RPBE//rev-vdW-DF2 run on Si2H6* splitting into 2 SiH3* on Si-terminated NbSi2(10-12) precovered with 13.7 Si per nm², simulation cell of 1.53 nm² in the surface plane (remark: the layer has a lower arrangement that the search missed) finished: reverse activation barrier from the separately adsorbed products = 2.29 eV, energy of the transition state relative to the gas-phase reactant = 1.44 eV
ωB97M-V/SMD//B3LYP-D4 run on ninth transition state in the aqueous cleavage of the Si-N bond of Si(NH2)3-N(SiH3)2 (a cluster model of silicon nitride) by HF with H3PO4, 3 further explicit waters, etchant at 1 mol/L, its parts already together, associative path; at this point: H transfer finished: Si-N Wiberg bond order (bond to the leaving group) = 0.54, intrinsic atomic orbital charge on the central Si = 1.76 e, intrinsic atomic orbital charge on the leaving N = -1.20 e